Within r2SCAN+rVV10, one Xe atom in amorphous GeS2 network (transition-state structure in one cell's limiting constriction, whose centre lies 2.59 Å from the nearest atom of the undistorted network, shortest contact 3.30 Å from guest Xe to host S) (remark: a learned potential made the glass; the top is approximate, as no saddle converged) is found to have a maximum guest harmonic frequency in the frozen-host approximation of 100 1/cm and a rigid-host harmonic frequency ω of guest mode 2 (in descending order of frequency) of 60 1/cm.
Within rev-vdW-DF2, the band of the O-H stretch of weakly hydrogen-bonded OH bonded to Si (one mode per cell) at the reacting site before the step O-H* + (O)2MoCl3* → (O)3MoCl2* + HCl (earlier: MoCl5 binds at O-H and loses Cl as HCl, then the grafted group loses Cl as HCl to another O-H) on a-SiO2 terminated by OH at an areal density of 4.1 nm⁻² (1.5 nm² per periodic cell) (remark: such values missed their lab check in r2SCAN+rVV10; one small patch, and a learned potential made the glass) is found to have a vibrational frequency in the harmonic approximation of 3647 1/cm.
P on Ge's site next to P on Si's site in zinc-blende SiGe [F-43m] (an ordered alloy, charge +1, C3v symmetry, local vibrational mode: the only one, 2-fold degenerate) was studied in r²SCAN, where its fraction of the mode's kinetic energy on the defect P atom nearest to Si equals 0.41, its maximum kinetic energy distribution (KED) fraction among the 3 silicon atoms 2.30 Å from the defect's phosphorus equals 0.16, its 2nd largest fractional contribution to the mode kinetic energy among the 3 Si neighbours 2.30 Å away from the P of the defect equals 0.16 and its kinetic energy fraction of the mode localised on the 3rd largest contributor of the 3 Si neighbours at 2.30 Å from the defect P equals 0.16.
the aqueous reaction between the HF2⁻ anion and Si(SiH3)3-H (a cluster analogue of silicon) that breaks the Si–H bond (no added explicit waters, c(etchant) = 1 mol dm⁻³, via an associative pathway) was studied in LC-ωPBE-D3(BJ)/SMD//B3LYP-D4 (remark: this method missed its lab check; the change with temperature is unreliable; with so few waters the barrier may be far off), where its log10 of the Eyring rate constant per bond (s⁻¹) at 80 °C and 1 M etchant equals -1.4.
An O atom (bonded to 3 In and 1 Zn; to 1 In, 1 Ga and 1 Zn without the defect; 3.32 Å from the defect) at interstitial H (charge -1; as a hydroxyl; nearest metals Zn at 2.6 Å, Zn at 2.7 Å, In at 3.0 Å, Ga at 3.5 Å and In at 3.8 Å) in low-density amorphous structure of InGaZnO4 at 4.75 grams per cubic centimetre was studied in r²SCAN (remark: not checked against measurements; a learned potential made the glass; the structure isn't a minimum in HSE06; metals trap two of the electrons, and in HSE06 such forms are almost never as stable as charge +1; includes a lasting rearrangement of the glass; without the cell's charged background, about 0.2 eV higher per unit of positive charge; with the core hole its sign may differ), where its initial-state chemical shift of the O 1s binding energy from its mean in the defect-free film equals -0.04 eV and its initial-state O 1s core-level binding energy shift relative to the same atom in the defect-free structure equals -0.11 eV.
Within LAK on r2SCAN geometries, a Zn atom (bonded to 5 O; 3.19 Å from the defect) at interstitial H (charge -1; as a hydroxyl; nearest metals Zn at 2.5 Å, In at 2.8 Å, In at 3.0 Å, In at 3.1 Å and Zn at 3.2 Å) in amorphous In-Ga-Zn oxide (In:Ga:Zn = 2:1:2) (remark: such values missed their lab check; a learned potential made the glass; metals trap two of the electrons, and in HSE06 such forms are almost never as stable as charge +1) is found to have a C_Q (e²qQ/h) of ⁶⁷Zn of 22.4 MHz.
A random distribution of interstitial boron in cobalt metal [P63/mmc] (12.0 per 100 host sites, ferromagnetic initial configuration, static lattice, directionally averaged, two-current model) was studied in LDA + Kubo-Greenwood on PBEsol geometries (remark: not checked against measurements; spin mixing could raise it; functionals differ widely on it; from only two cells; many defects may have changed form on relaxing; a cell changed shape, which a film might not allow), where its ρ0 equals 44.4 uOhm cm and its residual electrical resistivity normalized by defect concentration equals 3.7 μΩ cm per % of sites.
a Si dangling bond with C, C, N back bonds plus an extra F, near the interface of nitrided SiO2 and 4H-SiC(11-20) (Δz = 0.7 Å into 4H-SiC from interface 2) was studied in HISS (remark: one site in one model; the site was built around H, so may be tight; a lower structure may be missing; not checked against measurements), where its reaction energy of defect passivation against molecular F2, with the Fermi level half the band gap above the 4H-SiC valence band edge (positive if endothermic, negative if exothermic) equals -5.97 eV and its passivation energy ΔE_pass with HF as precursor and 1/2 H2 as by-product (negative = exothermic), EF at midgap of 4H-SiC equals -2.93 eV.
An O atom (bonded to 3 Ga at 1.79 to 1.93 Å) in amorphous Ga-Zn oxide (Ga:Zn = 5:1) (defect-free, quenched sample 8) was studied in r²SCAN (remark: such values missed their lab check; a learned potential made the glass), where its C_Q (e²qQ/h) of ¹⁷O equals 5.32 MHz and its ηQ equals 0.57.
Within r2SCAN+rVV10//rev-vdW-DF2, the reaction SiH4* → SiH3* + H* on Ni/Si-terminated NiSi(111) precovered with 2.6 PF3 per nm² (1.16 nm² cell) (remark: not checked against measurements) is found to have a ΔE of reaction with adsorbates at infinite separation of -1.61 eV.
The band of the antisymmetric Al-O stretch of O bonded to three Al and Mo (the higher in wavenumber of 2 such; one mode per cell) at the reacting site after the step MoF6 → MoF5* + F* on bare α-Al2O3(0001) (1.4 nm² cell) was studied in HSE06-D3(BJ) (remark: not checked against measurements; the product may have lower forms), where its infrared intensity I⊥ (per cell, field perpendicular to the surface plane) equals 1.3 km/mol.
The Cl–vacancy complex (Cl(S)–V(Zn)) in zinc-blende ZnS [F-43m] (minimum-energy configuration at every charge state) was studied in r²SCAN (remark: not checked against measurements), where its triply degenerate eigenvalue of the elastic dipole tensor (q = -1, EF = Ev, > 0 for dilatation of the crystal) equals -2.7 eV.
Within rev-vdW-DF2//r2SCAN+rVV10, the ligand transfer F* + SnCl2 → Cl* + SnFCl, which hands Cl to a top Zn atom (originally bonded to 4 F and 1 O) on fluorinated wz-ZnO(10-10), 11.9 F nm⁻² (1.34 nm² slab cell) (remark: r2SCAN+rVV10 missed its lab check on barriers; a higher saddle may lie on the way; a lower path may exist; a more strongly bound state lies off this path; no saddle was found; the surface is metastable, as it has a lower form) is found to have an overall barrier including desorption (largest rise from any state to a later one) of 1.20 eV.
Within ωB97M-V with measured sublimation enthalpies and rev-vdW-DF2's formation energy of the solid, the reaction CoCp(CO)2(g) + 2 SiH4(g) → CoSi2(s) + CH3CCH(g) + C2H2(g) + 2 CO(g) + 7/2 H2(g) (remark: this method missed its lab check) is found to have an enthalpy change of the reaction at 298 K of 1.19 eV.
The F–Zr complex (F(O)–Zr(Hf)) in monoclinic hafnium(IV) oxide [P21/c] (charge 0, spin 1/2, on the O site with 3 Hf at a mean 2.08 Å, about C1 symmetry, nucleus: Zr with 6 O at 2.13 to 2.27 Å and 1 F at 2.22 Å, part of the defect and with the most spin) was studied in PBEsol on HSE06 geometries, where its spin-up minus spin-down electron count in the atom's Voronoi cell equals 0.396 electrons.
Within TASK, a Ga vacancy near the interface of SiO2 on the polar faces of Al0.25Ga0.75N (5.8 Å into the Al0.25Ga0.75N from interface 1, the metal face, (0001), of Al0.25Ga0.75N against SiO2, at a site bonded to 4 N) (remark: one site in one model; a metastable level in HSE06; the defect moves or rebonds away from this site; not converged with the cell's size; a broken-symmetry spin state; the same calculation in HSE06 missed its lab check) is found to have an ε(+2/+1) − E_VBM, Al0.25Ga0.75N of 0.38 eV.
The band of the wag of NH2 bonded to Hf and Si (the lower in wavenumber of 2 such; one mode per cell) at the reacting site before the step N-HfCl(NH2)2* + NH3 → N-Hf(NH2)3* + HCl (earlier: HfCl4 binds at N-H and loses Cl as HCl, then NH3 replaces the grafted group's Cl with NH2, releasing HCl (twice)) on β-Si3N4(0001) functionalized with NH2 at 6.0/nm² and NH at 6.0/nm² (1.5 nm² per periodic cell) was studied in rev-vdW-DF2 (remark: not checked against measurements), where its infrared intensity I⊥ (per cell, field perpendicular to the surface plane) equals 64 km/mol.
A Zn atom (bonded to 4 O; 2.83 Å from the defect) at interstitial H (charge -1; as a hydroxyl; nearest metals Zn at 2.4 Å, Zn at 2.5 Å, Zn at 2.6 Å, Zn at 2.6 Å and Zn at 2.8 Å) in non-crystalline Ga-Zn oxide of metal composition Ga:Zn = 1:5 was studied in r²SCAN (remark: not checked against measurements; a learned potential made the glass; it may ionize in a larger cell; metals trap two of the electrons, and in HSE06 such forms are almost never as stable as charge +1; includes a lasting rearrangement of the glass; without the cell's charged background, about 0.2 eV higher per unit of positive charge; with the core hole its sign may differ), where its initial-state chemical shift of the Zn 1s binding energy from its mean in the defect-free film equals 0.24 eV and its initial-state Zn 1s core-level binding energy shift relative to the same atom in the defect-free structure equals -0.07 eV.
An In atom (neighbours O at 2.15, 2.17, 2.23, 2.24 and 2.26 Å; H at 1.74 Å; nearest metal Zn at 3.00 Å; 1.74 Å from the defect) at an O vacancy holding one H (charge -1; as H on metal; the missing O was bonded to 1 In, 1 Ga and 1 Zn; nearest metals Zn at 1.7 Å, Ga at 1.7 Å, In at 2.3 Å, In at 2.8 Å and Zn at 3.2 Å) in amorphous oxide with a metal composition of In:Ga:Zn = 2:1:3 was studied in r²SCAN (remark: not checked against measurements; a learned potential made the glass; it may ionize in a larger cell; metals trap two of the electrons, and in HSE06 such forms are almost never as stable as charge +1; without the cell's charged background, about 0.2 eV higher per unit of positive charge; with the core hole its sign may differ), where its initial-state chemical shift of the In 1s binding energy from its mean in the defect-free film equals -0.68 eV and its initial-state In 1s core-level binding energy shift relative to the same atom in the defect-free structure equals -0.71 eV.
Within r2SCAN on HSE06 geometries, Cr at the Sn position in tetragonal rutile tin(IV) oxide (q = +2, S = 1, near-C2v point group) is found to have a total spin population on the Cr atoms of 1.14 electrons, a total spin population on the O atoms of 0.84 electrons and a total spin population on the Sn atoms of 0.02 electrons.
AlSb (space group F-43m) doped with Be to 1.1×10²¹ cm⁻³ (6.25% substitution of Al) (regular array of uncharged dopant atoms, r2SCAN+rVV10-optimized cell of the undoped host, spin-orbit effects omitted) was studied in HSE06 on r2SCAN geometries (remark: not checked against measurements), where its Fermi velocity relative to that of the undoped band, corrected for supercell zone folding equals 1.01, its retained spectral weight (unfolded band, Fermi surface) equals 97 %, its beryllium admixture in the band at the Fermi energy equals 1.6 % and its pre-doping band weight on the replaced atom at EF equals 0.9 %.
Within LC-ωPBE-D3(BJ)/SMD//B3LYP-D4, the aqueous cleavage of the Si-O bond of Si(OH)2F-OSiH3 (a cluster model of SiO2) by water (6 further explicit waters, in pure water, associative path) (remark: this method missed its lab check) is found to have a ΔG(separated reactants → reactant complex) at 25 °C of 11.7 kJ/mol, a Gibbs free energy of the first transition state (Si-O bond formation) relative to the separated reactants at 25 °C of 39.6 kJ/mol, a free-energy difference at 25 °C (first intermediate, an adduct, minus separated reactants) of 30.5 kJ/mol, a Gibbs free energy change from the separated reactants to the second intermediate, an adduct, at 25 °C of 45.9 kJ/mol, an Int3 adduct free energy vs. free reactants (25 °C) of 46.9 kJ/mol and a ΔGPC relative to isolated reactants (T = 25 °C) of 23.1 kJ/mol.
A Ga atom (bonded to 4 O; to 5 O without the defect; 3.86 Å from the defect) at interstitial H (charge -1; as a hydroxyl; nearest metals Zn at 2.4 Å, In at 2.5 Å, In at 2.5 Å, Ga at 2.7 Å and Ga at 2.7 Å) in amorphous oxide with a metal composition of In:Ga:Zn = 2:3:1 was studied in LAK on r2SCAN geometries (remark: such values missed their lab check; a learned potential made the glass; metals trap two of the electrons, and in HSE06 such forms are almost never as stable as charge +1), where its quadrupole interaction constant C_Q of the ⁷¹Ga nucleus equals -9.6 MHz.
the Si-O bond-breaking step in wet etching of low-k OSG (modeled by the Si(CH3)F2-OSiH3 cluster) by aqueous F⁻ (3 additional explicit water molecules, 1 M etchant, associative mechanism) was studied in PBE0-D3(BJ)/SMD//B3LYP-D4 (remark: this method missed its lab check; rough, as its top isn't a saddle), where its ΔG‡ at 25 °C (maximum rise in G from the reactants or any prior minimum) equals 75.5 kJ/mol and its log10 of the Eyring rate constant per bond (s⁻¹) at 25 °C and 1 M etchant equals -0.4.